Computed values

r2SCAN meta-GGA predicts that triclinic Li3GaB2O6 (space group P-1, #2) has a Ga 4s orbital occupancy per atom of 0.5, a centre of gravity of the occupied Ga 4s states with respect to the top of the valence band of -6.50 eV, a Ga 4p orbital occupancy per atom of 0.8, a centre of gravity of the occupied Ga 4p states with respect to the top of the valence band of -4.23 eV, a B 2p orbital occupancy per atom of 1.0 and a centre of gravity of the occupied B 2p states with respect to the top of the valence band of -4.17 eV.
r2SCAN meta-GGA predicts that Al5O3N3 (space group Pmm2) has an Al 3p orbital occupancy per atom of 0.8, a centre of gravity of the occupied Al 3p states with respect to the top of the valence band of -3.51 eV, an O 2p orbital occupancy per atom of 5.2, a centre of gravity of the occupied O 2p states with respect to the top of the valence band of -3.10 eV, a N 2p orbital occupancy per atom of 4.6 and a centre of gravity of the occupied N 2p states with respect to the top of the valence band of -2.53 eV.
r2SCAN+rVV10 predicts that monoclinic Al2SeSBr2 (space group Cm, #8) has an Al 3p orbital occupancy per atom of 1.6, a Se 4p orbital occupancy per atom of 4.5, a centre of gravity of the occupied Se 4p states with respect to the top of the valence band of -1.92 eV, a S 3p orbital occupancy per atom of 4.7, a centre of gravity of the occupied S 3p states with respect to the top of the valence band of -2.46 eV and a Br 4p orbital occupancy per atom of 5.4.
r2SCAN+rVV10 predicts that rhombohedral Ba2N (space group R-3m, #166) has a Ba 5p orbital occupancy per atom of 6.0, a normalized first moment of the occupied Ba 5p projected density of states about EF of -13.92 eV, a N 2p orbital occupancy per atom of 4.7 and a normalized first moment of the occupied N 2p projected density of states about EF of -2.08 eV.
r2SCAN+rVV10 gives monoclinic AuBa6As2N (space group P21/c, #14) a Ba 5p orbital occupancy per atom of 6.0, a normalized first moment of the occupied Ba 5p projected density of states about EF of -14.22 eV, an Au 5d orbital occupancy per atom of 9.8, a normalized first moment of the occupied Au 5d projected density of states about EF of -4.87 eV, an As 4s orbital occupancy per atom of 1.8 and a normalized first moment of the occupied As 4s projected density of states about EF of -10.00 eV.
r2SCAN meta-GGA predicts that tetragonal InPtPdMn (space group I-4m2, #119) has an In 5s orbital occupancy per atom of 1.2, a normalized first moment of the occupied In 5s projected density of states about EF of -6.73 eV, an In 5p orbital occupancy per atom of 2.4 and a normalized first moment of the occupied In 5p projected density of states about EF of -3.92 eV.
r2SCAN meta-GGA predicts that tetragonal ZnPtNi2 (space group I-4m2, #119) has a Ni 3d orbital occupancy per atom of 8.8, a normalized first moment of the occupied Ni 3d projected density of states about EF of -1.99 eV, a Pt 5d orbital occupancy per atom of 9.2, a normalized first moment of the occupied Pt 5d projected density of states about EF of -3.77 eV, a Zn 3d orbital occupancy per atom of 10 and a normalized first moment of the occupied Zn 3d projected density of states about EF of -7.40 eV.
r2SCAN meta-GGA gives orthorhombic In4Rh2Sc5 (space group Pbam, #55) an In 5p orbital occupancy per atom of 2.5 and a normalized first moment of the occupied In 5p projected density of states about EF of -2.48 eV.